DFT results

[ωB97X] AlB2N2P [P3m1]: computed smallest direct gap = 6.659 eV
[MS-B86bl] IrPt4Ag3 [P3m1] (remark: doubtful: it includes the strain energy of another functional's geometry): energy of formation = 0.1 eV per atom